First-principles data

Formula  Case  Functional  Remark  Et − Ev (+1/0), Si [eV]  EC − Et (+1/0, Si) [eV]  +1/0 CTL referenced to the VBM of amorphous SiO2 [eV]  Trap depth below the conduction band of amorphous SiO2, +1/0 transition [eV]  Et − Ev (0/-1), Si [eV]  EC − Et (0/-1, Si) [eV]
near-interface H interstitial in SiO2/Si(111)  d = 2.5 Å into Si from interface 2, 2-fold Si coordination for q = +1, 1-fold for q = -1  HSE  one site in one model; a metastable level; this method missed its lab check  0.93  0.19  4.58  2.89  0.62  0.51